Compound & System & Functional & Remark & Result \\
\hline
Si3Ge (P-4m2) with Al on 12.5% of the Ge sites (1.5×10²¹ cm⁻³) & ordered alloy, periodic array of neutral dopants, at the undoped r2SCAN lattice, no spin-orbit coupling & TASK on r2SCAN geometries & the same calculation in HSE06 missed its lab check & calculated energy gap change of the dopant-free host with an equal number of holes in a homogeneous neutralizing background 0.034 eV; m*_opt (undoped host + jellium, same hole concentration) 0.345 m₀; bare plasma frequency ωp of the pristine host at equal hole density in a uniform neutralising background 2.45 eV \\
interstitial H in amorphous In-Ga oxide (In:Ga = 2:1) & mean over O sites bonded to 2 In + 2 Ga & r2SCAN meta-GGA & a learned potential made the glass; not checked against measurements & ΔE_site relative to the average oxygen site (charge +1) 0.17 eV \\
antipolar Pbca Hf0.5Zr0.5O2 (100) slab in vacuum (6 cation layers) & indexed on a 10.0 × 5.2 × 5.1 Å cell, Hf and Zr in alternate planes, in-plane lattice relaxed, with areas as cut, bare & r2SCAN+rVV10 & not checked against measurements & avg. cation Bader charge, cation layer no. 1 from surface, avg. of both faces 2.58 e; avg. cation Bader charge, cation layer no. 2 from surface, avg. of both faces 2.66 e; avg. cation Bader charge, cation layer no. 3 from surface, avg. of both faces 2.67 e \\
amorphous In-Ga-Zn oxide (In:Ga:Zn = 5:1:3) & O atom (neighbours Zn at 1.84 Å (which has 3 O), Zn at 2.01 Å (5 O), In at 2.18 Å (6 O), In at 2.22 Å (6 O); 3.13 Å from the defect) at an O vacancy (charge +2; the missing O was bonded to 1 Ga and 2 Zn; nearest metals Zn at 2.4 Å, Zn at 2.5 Å, Ga at 2.7 Å, In at 2.9 Å and Ga at 3.4 Å) & r2SCAN with half a core hole & such values missed their lab check; a learned potential made the glass & O K-edge XANES onset shift (same atom, with defect minus without) -0.81 eV; O K-edge NEXAFS centroid shift referenced to the same atom without the defect 0.03 eV \\
amorphous InGaZnO4 & O atom (bonded to 2 In and 1 Zn at 1.85 to 2.09 Å), defect-free, quenched sample 7 & r2SCAN meta-GGA & such values missed their lab check; a learned potential made the glass & C_Q (e²qQ/h) of ¹⁷O 3.60 MHz; quadrupolar asymmetry parameter ηQ 0.59 \\
the reaction chd* → cyclo[CH2CHCHCHCHCH]* + H* on Ru(0001) precovered with 9.8 O per nm² & 1.02 nm² cell, chd: 1,3-cyclohexadiene & harmonic transition-state theory on RPBE//rev-vdW-DF2 & the layer rearranges into a higher form than its reference, and a lower one may exist; the reactant is unbound in this method, so this means little & log10 of the forward rate constant in s⁻¹ at 200 °C 8.5; log10 of the forward rate constant in s⁻¹ at 300 °C 9.4; log10 of the forward rate constant in s⁻¹ at 400 °C 10.0 \\
amorphous hydrogenated silicon carbonitride (a-SiCN:H) containing 39 at.% hydrogen (Si36N22C28H54 model) & reaction Si-N + HF → Si-F + H-N of one molecule with one Si-N bond, at one 1.72 Å bond picked as typical, with the attacked Si bonded to 3 N and 1 C, and the leaving N to 1 H and 2 Si at angles of 118° and 128° to the bond & r2SCAN+rVV10 & not checked against measurements; the glass is a bond-switching model & relative energy ΔE of the reactant complex (free gas + empty glass = 0) -0.40 eV \\
gas-phase dissociative ionization e⁻ + Ti(SiH3)(OMe)3 → Ti(OMe)3⁺ + SiH3 + 2 e⁻ & - & PBE0-D3(BJ)//ωB97X-D3(BJ) & not checked against measurements & thermochemical threshold at 0 K 8.63 eV \\
splitting of a free GaClBr molecule into neutral GaCl and Br fragments & - & CCSD(T)//ωB97X-D3(BJ) & not checked against measurements & bond cleavage energy at 0 K 1.41 eV \\
clean Mo(110) & reaction [C4H9S]* + HfCl4 → Cl* + [C4H9S]HfCl3* at a full inhibitor layer of butanethiol (bound by BuSH → C4H9S* + ½ H2; 5.9 per nm²), less one molecule per cell,, 1.54 nm² cell, gas at 10 Pa & transition-state theory on rev-vdW-DF2//r2SCAN+rVV10 & not checked against measurements; from a constrained structure, not a true saddle; the top may be a constrained point on the way into the layer; with estimated vibrations & Arrhenius activation energy Ea with the adsorbed state as initial state, T = 250 °C 1.90 eV; common logarithm of the forward reaction rate coefficient (per second, from the adsorbed state) at 250 °C -5.5; log10 of the reverse rate constant in s⁻¹ at 250 °C -10.2; log10 of the reaction probability at 250 °C -19.3 \\
gas-phase dissociative ionization e⁻ + GaMe(SH) → GaMe + SH⁺ + 2 e⁻ & - & CCSD(T)//ωB97X-D3(BJ) & not checked against measurements & thermochemical threshold at 0 K 12.33 eV \\
an isolated pair of neutral Ge and W atoms & lowest electronic state found, head-on collision, by centre-of-mass energy & scalar-relativistic CCSD(T) & not checked against measurements; lacks spin-orbit coupling, which matters here; less sure, as one determinant describes the pair poorly & turning-point distance for a collision energy of 30 eV 1.389 Å \\
gas-phase dissociative ionization e⁻ + LaCl3(OMe2) → LaCl3 + Me2O⁺ + 2 e⁻ & - & PBE0-D3(BJ)//ωB97X-D3(BJ) & not checked against measurements & thermochemical threshold at 0 K 10.74 eV \\
B4 ZnO & N_O defect, charge +2, spin 1/2, about Cs symmetry, nucleus: Zn with 2 O at 1.91 Å, 1 N at 1.93 Å and 2 Zn at 2.75 Å, 1.93 Å from the atom with the most spin & r2SCAN on HSE06 geometries & this charge is never the stable one & zinc-67 nuclear quadrupole coupling constant (NQCC) 46.4 MHz; net spin within the atom's Voronoi cell 0.004 electrons \\
perovskite SrTiO3 & (111) film clamped to the lattice of SrMoO3, space group P1, pseudocubic axes a ≤ b ≤ c & DFT-LDA & not checked against measurements; functionals give different space groups; omits the quantum motion that keeps real SrTiO3 non-polar & mean polar displacement Δ_Ti along a 0.055 Å; polar displacement parallel to b averaged over titanium sites 0.035 Å; average c-axis polar displacement of titanium atoms 0.051 Å \\
H-covered Si(001)-2×1, strained by −1.5% in its plane & reaction Ge (second layer) + Si (top layer) → Ge (top layer) + Si (second layer) (direct exchange between the top two layers; the two bonded atoms swap places directly, with no adatom or vacancy to help), 2.29 nm² cell & RPBE//r2SCAN+rVV10 & not checked against measurements; a spin crossing wasn't calculated; a structure isn't fully relaxed; its electronic state is in doubt & E_act 3.18 eV; reverse barrier height Eb,rev 3.11 eV \\
gas-phase reaction PMe2(CF3) → PMe2 + CF3 & - & a collision-limit estimate on r2SCAN-D4//PBE0-D3(BJ) & not checked against measurements & log10 of the upper limit to the high-pressure-limit rate constant (s⁻¹) at 200 °C -12.8; log10 of the upper limit to the high-pressure-limit rate constant (s⁻¹) at 300 °C -7.2; log10 of the upper limit to the high-pressure-limit rate constant (s⁻¹) at 400 °C -3.3 \\
amorphous In-Ga-Zn oxide (In:Ga:Zn = 3:1:1) & O atom (bonded to 2 In and 1 Zn; 3.41 Å from the defect) at interstitial H (charge -1; as a hydroxyl; nearest metals In at 2.7 Å, In at 2.7 Å, In at 2.9 Å, In at 3.0 Å and Ga at 3.0 Å) & LAK on r2SCAN geometries & such values missed their lab check; a learned potential made the glass; metals trap two of the electrons, and in HSE06 such forms are almost never as stable as charge +1 & C_Q (e²qQ/h) of ¹⁷O 3.43 MHz \\
Hf0.5Zr0.5O2:Fe (12.5 cat%) in the monoclinic P21/c phase with compensating V_O on 3.12% of sites & stress-free, one quasi-random Hf14Zr14Fe4O62 cell & HSE06 hybrid DFT & not checked against measurements & short lattice constant of the pseudocubic cell 5.124 Å; intermediate edge length of the pseudocubic cell 5.154 Å; longest cell edge in the pseudocubic setting 5.306 Å \\
reactant complex of the gas-phase oxygen transfer Ru(tmm)(CO)2 + N2O → RuO(tmm)(CO)2 + N2 & singlet; tmm: trimethylenemethane & r2SCAN-D4//ωB97X-D3(BJ) & not checked against measurements & enthalpy change from the free reactants at 298 K -79.7 kJ/mol \\
beta-Si3N4 & S_N defect, in its lowest form at each charge & r2SCAN meta-GGA & a doubtful state; not checked against measurements & lowest eigenvalue of the elastic dipole tensor in charge state -1, with the Fermi level at the VBM (positive for lattice expansion) 6.9 eV; intermediate principal value of the elastic dipole tensor (positive = expansive) for charge state -1, Fermi level at the VBM 15.4 eV; elastic dipole tensor, max. principal value (q = -1, EF at VBM, > 0 for expansion) 25.9 eV \\
non-crystalline Al2O3 with 7.2 surface OH groups per square nanometer & reaction [C4H7O2]* + MoCl5 → Cl* + [C4H7O2]MoCl4* at a full inhibitor layer of butanoic acid (bound by nPrCOOH + OH* → C4H7O2* + H2O; 4.5 per nm²), 1.11 nm² cell & HSE06-D3(BJ)//r2SCAN+rVV10 & not checked against measurements; from a constrained structure, not a true saddle; one patch of a glass that a learned potential made; the constraint may raise the top; the slab has a lower form & ETS − E(separated reactants) 0.25 eV; reaction barrier from the adsorbed state 0.83 eV \\
YAG (Y3Al5O12) & C_Y defect, with the pure elements as reservoirs & HSE06 hybrid DFT & a hybrid suits this metal reservoir poorly; not checked against measurements & ΔHf (EF = E_VBM + Eg/2) 11.57 eV; q minimizing the formation energy E_f(q) at EF = Eg/2 above the VBM 1 e; formation energy at the VBM for charge state +1 8.43 eV; formation energy at the VBM for charge state 0 12.10 eV; formation energy at the VBM for charge state -1 16.31 eV; formation energy at the VBM for charge state -2 21.39 eV \\
the reaction Al(N(CH3)2)2Cl* → Al(N(CH3)2)2* + Cl* on Al/Rh-terminated RhAl(110) & - & r2SCAN+rVV10//rev-vdW-DF2 & the same calculation in rev-vdW-DF2 missed its lab check & activation energy (Ea) relative to the adsorbed reactant state 0.50 eV; transition-state level on the energy profile, with the gas-phase reactant as zero -2.44 eV \\